DFT results

Calculations on a La atom occupying an Al lattice site in Al3YN4 (Cm) (chemically ordered alloy, 2a site, 4 N neighbors, mean bond length 1.96 Å) with hybrid DFT (HSE06) (remark: this charge state isn't settled) yield a minimum La–N interatomic distance in charge state +1 of 2.30 Å, a displacement of La from the lattice site in charge state +1 of 0.33 Å, a minimum La–N interatomic distance in charge state 0 of 2.31 Å and a displacement of La from the lattice site in charge state 0 of 0.04 Å.
With DFT (r2SCAN), we obtain for a La atom occupying an Al lattice site in AlN a minimum La–N interatomic distance in charge state +1 of 2.24 Å and a displacement of La from the lattice site in charge state +1 of 0.18 Å.